Simulation summary

PBEsol ΔSCF on r²SCAN+rVV10 geometries gives a surface In atom (bonded to 3 P, and to Cl of the adsorbate; 0.3 Å below the adsorbate-free surface's top heavy atom) beside reacted Si2Cl6 (split into Cl5Si2 (on P) and Cl (on In)) on pristine InP(110) (at a coverage of 0.68/nm²) (remark: its lab check passed, but had no case like this; its calibration, in a metal, may not carry over; other products may be lower) a core-level In 3d5/2 binding energy (from the vacuum level of the adsorbate-free surface, calibrated to one measured line) of 449.18 eV.
PBEsol ΔSCF on r²SCAN+rVV10 geometries gives an In atom (bonded to 3 C, and to O of the surface) of intact adsorbed InMe3 on α-quartz SiO₂(101̄0) (vicinal silanol density 7.6 nm⁻²) (at a coverage of 0.76/nm²) (remark: its lab check passed, but had no case like this; its calibration, in a metal, may not carry over) a core-level In 3d5/2 binding energy (from the vacuum level of the adsorbate-free surface, calibrated to one measured line) of 449.52 eV.
r²SCAN ΔSCF on r²SCAN+rVV10 geometries gives an In atom (bonded to 3 N, and to O of the surface) of intact adsorbed In(NMe2)3 on amorphous InGaZnO₄ surface with OH at an areal density of 6.9 nm⁻² (at a coverage of 0.86/nm²) (remark: its lab check passed, but had no case like this; one small patch, and a learned potential made the glass; the surface is metastable, as it has a lower form; its calibration, in a metal, may not carry over) a core-level In 3d5/2 binding energy (from the vacuum level of the adsorbate-free surface, calibrated to one measured line) of 450.16 eV.